DFT results

According to PET-MAD-S 1.6 (machine-learned potential), monoclinic In₄AlGaF₁₂ (C2/m) (remark: doubtful: the cell and its end members may not have kept one structure) has an energy of mixing from In2AlF6 and In2GaF6 in the C2/m structure of 1.369 meV/atom.